Task: estimate the transition-state theory on ωB97M-V//r2SCAN+rVV10 result for MoOF4 adsorbed on methylated a-SiO₂ (SiOCH model) with 2.8 Si-CH₃ and 1.4 OH per nm² (in-plane cell area 1.45 nm²) (remark: not checked against measurements; one patch of a glass that a learned potential made; the slab may have a lower form).
Answer: activation energy for molecular desorption from the Arrhenius equation at 250 °C 0.79 eV, log10[k_des,mol (s⁻¹)] at 150 °C 7.6, log10[k_des,mol (s⁻¹)] at 250 °C 9.5, log10[k_des,mol (s⁻¹)] at 350 °C 10.7 and log10[k_des,mol (s⁻¹)] at 450 °C 11.5

Task: estimate the transition-state theory on rev-vdW-DF2//r2SCAN+rVV10 result for HfCl4 adsorbed on a full inhibitor layer of acetylacetone (enol) (bound by Hacac + OH* → C5H7O2* + H2O; 3.0 per nm²), less one molecule per cell, on hydroxylated monoclinic ZrO₂ (1̄11) surface with a bridging OH density of 4.5 nm⁻² (in-plane cell area 1.33 nm²) (remark: not checked against measurements; the reference layer relaxed to a lower form; with estimated vibrations).
Answer: activation energy for molecular desorption from the Arrhenius equation at 250 °C 1.54 eV, log10[k_des,mol (s⁻¹)] at 150 °C -1.1, log10[k_des,mol (s⁻¹)] at 250 °C 2.5 and log10[k_des,mol (s⁻¹)] at 350 °C 4.8

Q: What does transition-state theory on r2SCAN+rVV10 give for (2,4-dimethylpentadienyl)(ethylcyclopentadienyl)ruthenium adsorbed on a full inhibitor layer of acetic acid (bound by AcOH + NH2* → C2H3O2* + NH3; 4.3 per nm²) on a-Si₃N₄ with an areal density of 4.3 per nm² for NH₂ and 4.3 per nm² for NH (in-plane cell area 1.16 nm²) (remark: not checked against measurements; one patch of a glass that a learned potential made; the slab has a lower form; with estimated vibrations)?
A: The activation energy for molecular desorption from the Arrhenius equation at 250 °C is 0.84 eV, the log10 of the desorption prefactor of the molecularly adsorbed species in s⁻¹ at 250 °C is 18.9, the log10[k_des,mol (s⁻¹)] at 150 °C is 8.8, the log10[k_des,mol (s⁻¹)] at 250 °C is 10.8 and the log10[k_des,mol (s⁻¹)] at 350 °C is 12.1.

Q: What does transition-state theory on HSE06-D3(BJ)//r2SCAN+rVV10 give for (tert-butyl)(dimethylamino)dimethylsilane adsorbed on amorphous HfO2 with 6.7 OH per nm² (1.19 nm² cell) (remark: not checked against measurements; one patch of a glass that a learned potential made)?
A: The activation energy for molecular desorption from the Arrhenius equation at 250 °C is 1.22 eV, the log10[k_des,mol (s⁻¹)] at 150 °C is 4.8, the log10[k_des,mol (s⁻¹)] at 250 °C is 7.6, the log10[k_des,mol (s⁻¹)] at 350 °C is 9.5 and the log10[k_des,mol (s⁻¹)] at 450 °C is 10.8.

Q: What does transition-state theory on r2SCAN+rVV10 give for bis(ethylcyclopentadienyl)ruthenium adsorbed on a full inhibitor layer of ethanol (bound by EtOH → C2H5O* + ½ H2; 5.7 per nm²), less one molecule per cell, on clean (0001) surface of ruthenium (in-plane cell area 1.57 nm²) (remark: not checked against measurements; with estimated vibrations)?
A: The activation energy for molecular desorption from the Arrhenius equation at 250 °C is 0.60 eV, the log10 of the desorption prefactor of the molecularly adsorbed species in s⁻¹ at 250 °C is 18.2, the log10[k_des,mol (s⁻¹)] at 150 °C is 11.1 and the log10[k_des,mol (s⁻¹)] at 250 °C is 12.5.

Task: estimate the transition-state theory on optB88-vdW//r2SCAN+rVV10 result for MoCl5 adsorbed on a full inhibitor layer of butanethiol (bound by BuSH → C4H9S* + ½ H2; 6.1 per nm²) on clean (111) surface of copper (in-plane cell area 1.48 nm²) (remark: not checked against measurements; the adsorbed precursor is ionized, so this holds only at about one per cell; with estimated vibrations).
Answer: activation energy for molecular desorption from the Arrhenius equation at 400 °C 1.11 eV, log10[k_des,mol (s⁻¹)] at 250 °C 6.1, log10[k_des,mol (s⁻¹)] at 400 °C 8.5 and log10[k_des,mol (s⁻¹)] at 550 °C 10.0

Task: estimate the transition-state theory on r2SCAN+rVV10 result for RuO4 adsorbed on a full inhibitor layer of benzotriazole (bound by benzotriazole → C6H4N3* + ½ H2; 5.0 per nm²), less one molecule per cell, on clean (100) surface of TiN (in-plane cell area 1.78 nm²) (remark: not checked against measurements; it binds more strongly between the inhibitors; the adsorbed precursor is ionized, so this holds only at about one per cell; with estimated vibrations).
Answer: activation energy for molecular desorption from the Arrhenius equation at 250 °C 0.58 eV, log10 of the desorption prefactor of the molecularly adsorbed species in s⁻¹ at 250 °C 15.4, log10[k_des,mol (s⁻¹)] at 150 °C 8.4, log10[k_des,mol (s⁻¹)] at 250 °C 9.8 and log10[k_des,mol (s⁻¹)] at 350 °C 10.7

Task: estimate the transition-state theory on rev-vdW-DF2//r2SCAN+rVV10 result for bis(ethylcyclopentadienyl)ruthenium adsorbed on a full inhibitor layer of trimethoxy(propyl)silane (bound by Si(nPr)(OMe)3 → SiC5H13O2* + CH2O* + ½ H2; 2.0 per nm²) on bare W(110) (1.48 nm² cell) (remark: not checked against measurements; with estimated vibrations).
Answer: activation energy for molecular desorption from the Arrhenius equation at 250 °C 0.81 eV, log10[k_des,mol (s⁻¹)] at 150 °C 8.6, log10[k_des,mol (s⁻¹)] at 250 °C 10.5 and log10[k_des,mol (s⁻¹)] at 350 °C 11.7

Task: estimate the transition-state theory on rev-vdW-DF2//r2SCAN+rVV10 result for tetrakis(dimethylamido)hafnium adsorbed on a full inhibitor layer of aniline (bound by aniline → C6H6N* + ½ H2; 2.6 per nm²), less one molecule per cell, on clean (110) surface of molybdenum (in-plane cell area 1.54 nm²) (remark: not checked against measurements; with estimated vibrations).
Answer: activation energy for molecular desorption from the Arrhenius equation at 250 °C 0.76 eV, log10[k_des,mol (s⁻¹)] at 150 °C 10.1, log10[k_des,mol (s⁻¹)] at 250 °C 11.8 and log10[k_des,mol (s⁻¹)] at 350 °C 13.0

Task: estimate the transition-state theory on ωB97M-V//r2SCAN+rVV10 result for pentakis(dimethylamido)tantalum adsorbed on a-Al₂O₃ with a surface OH coverage of 7.2 per nm² (in-plane cell area 1.11 nm²) (remark: not checked against measurements; crowded by its periodic images; includes a rearrangement of the surface; one patch of a glass that a learned potential made; the slab has a lower form).
Answer: activation energy for molecular desorption from the Arrhenius equation at 250 °C 1.72 eV, log10[k_des,mol (s⁻¹)] at 150 °C 1.7, log10[k_des,mol (s⁻¹)] at 250 °C 5.6, log10[k_des,mol (s⁻¹)] at 350 °C 8.3 and log10[k_des,mol (s⁻¹)] at 450 °C 10.2

Q: What does transition-state theory on r2SCAN+rVV10 give for HfCl4 adsorbed on a full inhibitor layer of acetylacetone (enol) (bound by Hacac + OH* → C5H7O2* + H2O; 2.0 per nm²) on a-TiO₂ with a surface OH coverage of 4.1 per nm² (in-plane cell area 1.46 nm²) (remark: not checked against measurements; one patch of a glass that a learned potential made; with estimated vibrations)?
A: The activation energy for molecular desorption from the Arrhenius equation at 250 °C is 1.89 eV, the log10 of the desorption prefactor of the molecularly adsorbed species in s⁻¹ at 250 °C is 18.4, the log10[k_des,mol (s⁻¹)] at 150 °C is -4.1, the log10[k_des,mol (s⁻¹)] at 250 °C is 0.2 and the log10[k_des,mol (s⁻¹)] at 350 °C is 3.1.